Crystal & Symmetry & System & Functional & Remark & Dimensionless electron–phonon coupling λ$_{el}$-ph & Electron mean free path at 300 K [nm] \\
\hline
TiZr$_{2}$C$_{3}$ & Immm, orthorhombic & - & DFT-PBEsol & - & 0.210 & 16.85 \\
AlCuPtTi & F$\bar{4}$3m, cubic & - & DFT-r2SCAN & doubtful & 0.404 & 3.165 \\
VTiWSi6 & P2 & on the lattice of ZrTiWSi6 & DFT-PBEsol & - & 0.453 & 5.008 \\
IrO2 & P42/mnm & -1% uniaxial strain along [100] & DFT-r2SCAN & - & 0.166 & 15.58 \\
AlCu$_{7}$ & Fm$\bar{3}$m, cubic & - & DFT-PBEsol & - & 0.173 & 24.32 \\
BaCu & Cmcm & on the lattice of BaZn & DFT-PBEsol & - & 1.005 & 2.520 \\
RuMoNbZr & F$\bar{4}$3m, cubic & - & DFT-r2SCAN & - & 0.668 & 5.833 \\
GaZn$_{2}$LaGe & Imm2, orthorhombic & - & DFT-r2SCAN & - & 0.369 & 8.108 \\